- amorphous Ga-Zn oxide (Ga:Zn = 1:2), Zn atom (bonded to 4 O; 1.84 Å from the defect) at an O vacancy (charge +2; the missing O was bonded to 1 Ga and 2 Zn; nearest metals Zn at 1.8 Å, Ga at 1.9 Å, Zn at 2.2 Å, Ga at 3.1 Å and Zn at 3.4 Å): LAK on r2SCAN geometries (remark: such values missed their lab check; a learned potential made the glass; includes a lasting rearrangement of the glass) ⁶⁷Zn C_Q 14.0 MHz
- clean (001) face of TiSi$_{2}$ in the C54 structure, C atom (in C3H9Si; bonded to 3 H and Si; one of 2 alike) of reacted SiMe3(OMe) (split into C3H9Si (on Si and Ti) and CH3O (on Ti)), coverage 0.64 per nm²: r2SCAN on r2SCAN+rVV10 geometries (remark: the thin slab distorts; the surface is metastable, as it has a lower form; other products may be lower) ground-state partial charge on C from Bader analysis -0.74 e, final-state Bader charge of C, including the core-hole charge -1.40 e, screening electrons gained by the adsorbate with the core hole (Bader count, which overstates charge transfer) 0.57, range (max − min) of C 1s shifts over like atoms in the initial-state approximation 0.16 eV
- gaseous Sc(MeCp), name: (methylcyclopentadienyl)scandium: binary-encounter-Bethe (BEB) theory on G0W0 levels//ωB97X-D3(BJ) (remark: not checked against measurements) σ$_{ion}$ (total, electron impact, 50 eV) 19.9 Å², σ$_{ion}$ (total, electron impact, 70 eV) 20.4 Å², σ$_{ion}$ (total, electron impact, 100 eV) 19.4 Å², σ$_{ion}$ (total, electron impact, 200 eV) 15.0 Å², σ$_{ion}$ (total, electron impact, 500 eV) 8.68 Å², σ$_{ion}$ (total, electron impact, 1000 eV) 5.24 Å²
- α-quartz silicon dioxide [P3$_{2}$21, trigonal], nearest-neighbor Cu$_\text{i}$–C$_\text{O}$ pair, in its lowest form at each charge: HSEsol (remark: not checked against measurements) relaxation volume (charge state -1, electron reservoir at the VBM) 26.8 Å^3, relaxation volume of the defect with charge -1, electron chemical potential at the CBM 10.1 Å^3, rate of change of the formation energy with equibiaxial tensile strain in (001), charge -1, Fermi level at the top of the valence band -85 meV/%, lowest slope of formation energy vs. tensile strain among defect orientations, uniaxial stress along [100], charge -1, Fermi level at the valence band maximum -51 meV/%, strain coefficient of the formation energy (tension positive) for uniaxial loading along [100] with free lateral relaxation, most positive over orientations, charge -1, Fermi level at E$_{V}$ -27 meV/%